Computed values

An In atom (bonded to 5 O at 2.10 to 2.25 Å) in a-InGaZnO4 (low density, 5.24 g/cc) (non-defective cell, melt-quench realization 1) was studied in LAK on r2SCAN geometries (remark: such values missed their lab check, which had only other elements; a learned potential made the glass), where its ¹¹⁵In quadrupolar coupling constant C_Q equals 223 MHz.